amorphous SiO2 with 4.1 OH/nm², reaction O-H* + CoCp2 → O-Co(C5H5)* + CpH (CoCp2 = bis(cyclopentadienyl)cobalt) at a full inhibitor layer of bis(dimethylamino)dimethylsilane (bound by SiMe2(NMe2)2 + H* → SiC4H12N* + C2H7N; 2.1 per nm²), less one molecule per cell,, 1.45 nm² supercell by rev-vdW-DF2//r2SCAN+rVV10 (remark: not checked against measurements; from a constrained structure, not a true saddle; one patch of a glass that a learned potential made; the reference layer relaxed to a lower form; the slab has a lower form) -> transition-state energy relative to the separated reactants 0.75 eV, reaction barrier from the adsorbed state 1.37 eV, transition-state destabilization by the inhibitor (positive if raised), inhibited minus uninhibited surface at their respective best sites 0.80 eV